## InGaZnO4 quenched into the amorphous state at 3 K ps⁻¹, In atom (with a share of the trapped electrons; neighbours O at 2.12, 2.22, 2.27 and 2.28 Å; nearest metal In at 2.82 Å; 4.11 Å from the defect) at interstitial H (charge -1; as a hydroxyl; nearest metals In at 2.3 Å, Ga at 2.5 Å, In at 2.5 Å, Ga at 2.8 Å and Zn at 3.0 Å)
DFT (r2SCAN) results
remark: such values missed their lab check, which had only other elements; a learned potential made the glass; metals trap two of the electrons, and in HSE06 such forms are almost never as stable as charge +1
¹¹⁵In quadrupole coupling C_Q (eQV_zz/h): -366 MHz
quadrupolar asymmetry parameter ηQ: 0.28